surface-fluorinated monoclinic HfO2(001) bearing 7.6 bridging fluorine atoms per square nanometer, surface Hf atom (bonded to 4 O, 2 F and H; 1.1 Å below the adsorbate-free surface's top heavy atom) beside intact adsorbed B2H6, surface coverage 0.95 nm⁻²; r2SCAN ΔSCF on r2SCAN+rVV10 geometries (remark: its lab check passed, but had no case like this; one of several forms of this termination; the surface is metastable, as it has a lower form; at best metastable, as a reacted form is lower; less sure for a transition metal in a compound); hafnium 4f7/2 core-electron binding energy shift (ΔCEBE) from the same level in the substrate 0.16 eV; ΔBE_initial(Hf 4f7/2) vs. substrate peak -0.11 eV; final-state term of ΔE_B(Hf 4f7/2) relative to the substrate peak 0.27 eV